RbMgPO4 (Pna2_1, No. 33) was studied in HSE06, where its calculated minimum direct band gap equals 6.29 eV and its calculated fundamental gap including spin–orbit effects equals 6.29 eV. RbLiBeBr4 (P2_1/m, No. 11) was studied in HSE06, where its calculated minimum direct band gap equals 5.35 eV and its calculated fundamental gap including spin–orbit effects equals 5.32 eV.